{"formula": "a-SiO2 with 4.1 F/nm²", "case": "ligand transfer F* + In(CH3)3 → CH3* + InF(CH3)2, which hands CH3 to a top Si atom (originally bonded to 3 O and 1 F), 1.45 nm² cell", "xc": "r2SCAN+rVV10", "remark": "one patch of a glass that a learned potential made; the surface is metastable, as it has a lower form", "interatomic C-Si distance in the activated complex (bond made by the reaction) [Å]": 2.29, "interatomic In-F distance in the activated complex (bond made by the reaction) [Å]": 3.24, "r(In-C) at the TS, bond broken [Å]": 2.35, "r(F-Si) at the TS, bond broken [Å]": 1.60, "ω_imag at the TS, lower bound on its absolute value [cm⁻¹]": 159}